a single Ta adatom at an A step (with a square microfacet) of Pt(111) by transition-state theory on RPBE with PBEsol's prefactor (remark: the same calculation in r2SCAN+rVV10 missed its lab check on barriers; the adatom is metastable, as it's lower once it enters or rearranges the surface; the prefactor is assumed, and may be tenfold off; only a scale, as the barrier is under 3 kT) -> k_ex,down per path (T = 25 °C) 2e+12 s⁻¹, k_ex,down per path (T = 100 °C) 2.2e+12 s⁻¹, k_ex,down per path (T = 250 °C) 2.4e+12 s⁻¹, k_ex,down per path (T = 400 °C) 2.5e+12 s⁻¹
a single Ni adatom at an A step (with a square microfacet) of Re(0001) by transition-state theory on r2SCAN+rVV10 (remark: this method missed its lab check on barriers; the prefactor is assumed, and may be tenfold off) -> k_ex,down per path (T = 25 °C) 38 s⁻¹, k_ex,down per path (T = 100 °C) 6200 s⁻¹, k_ex,down per path (T = 250 °C) 2.1e+06 s⁻¹, k_ex,down per path (T = 400 °C) 5.2e+07 s⁻¹